First-principles data

We ran r2SCAN on a neutral vacant Pt site (site 5 of 5) in Y₂Pt₈P [Cm] (33-atom cell) and found that its N(E) within ~0.4 eV of E_F is 0.445 states/eV per atom.

When Mn substituting for Co in CoAgAl2 [I-4m2] (1 in 9) is calculated with PBEsol, the N(E) within ~0.4 eV of E_F is 0.477 states/eV per atom, the spin polarisation in the vicinity of the Fermi level is -12.85 %, the total spin moment per cell is 2.652 μ_B and the max. atomic spin moment m_s is 2.598 μ_B.

When BaBiSb [C2/c] is calculated with rev-vdW-DF2, the N(E) within ~0.4 eV of E_F is 0.509 states/eV per atom.

When Sb at the S position (site 1 of 4) in SnMoS₂Se₂ [P1] (1 in 12) is calculated with LDA, the N(E) within ~0.4 eV of E_F is 0.342 states/eV per atom.

When Ta substituting for Zr in ZrRhZnIn [F-43m] (1 in 8) is calculated with r2SCAN, the N(E) within ~0.4 eV of E_F is 0.292 states/eV per atom.

When a Li substitutional in fcc Pd (1 in 27) is calculated with r2SCAN, the N(E) within ~0.4 eV of E_F is 1.555 states/eV per atom.

We ran PBEsol on Hf at the Zr position in ZrVB₄ [P6/mmm] (1 in 4) and found that its N(E) within ~0.4 eV of E_F is 0.332 states/eV per atom.

When ZrNiGe₂ [P4/nmm] is calculated with r²SCAN+SOC, the N(E) within ~0.4 eV of E_F is 0.622 states/eV per atom.

When a neutral N interstitial in Ba3In3Ga2 [P63/mmc] (32-atom cell) is calculated with r2SCAN, the N(E) within ~0.4 eV of E_F is 0.446 states/eV per atom.

We ran MS0 on a neutral vacant Ca site in CaMg₂La [Fm-3m] (32-atom cell) and found that its N(E) within ~0.4 eV of E_F is 0.840 states/eV per atom.

When Fe at the Co position (site 5 of 7) in Co₇NiSiGe₃ [Pm] (1 in 14) is calculated with r2SCAN, the N(E) within ~0.4 eV of E_F is 0.593 states/eV per atom, the spin polarisation in the vicinity of the Fermi level is -34.76 %, the total spin moment per cell is 13.88 μ_B and the max. atomic spin moment m_s is 2.864 μ_B.

When Pd₃Te₄ [C2/m] is calculated with r²SCAN+rVV10+SOC, the N(E) within ~0.4 eV of E_F is 0.422 states/eV per atom.

When Bi substituting for Sn in ScFe2SnO6 [R3] (1 in 4) is calculated with r²SCAN+rVV10, the N(E) within ~0.4 eV of E_F is 0.338 states/eV per atom, the spin polarisation in the vicinity of the Fermi level is 2.48 %, the total spin moment per cell is 0.459 μ_B and the max. atomic spin moment m_s is 3.907 μ_B.

We ran r2SCAN on Y₈FeSb₃Te₄ [R-3m] and found that its N(E) within ~0.4 eV of E_F is 0.525 states/eV per atom.

When Zr₂Pd₃NiAl₂ [P3m1] is calculated with HSE06, the N(E) within ~0.4 eV of E_F is 0.456 states/eV per atom.

We ran HSE06 on GaB₅P₆ [P3m1] and found that its N(E) within ~0.4 eV of E_F is 0.045 states/eV per atom, its G_VRH is 130.2 GPa, its Young's modulus E in the Hill approximation is 302.5 GPa, its elastic constant C11 is 326.1 GPa, its elastic constant C12 is 66.15 GPa and its elastic constant C13 is 32.86 GPa.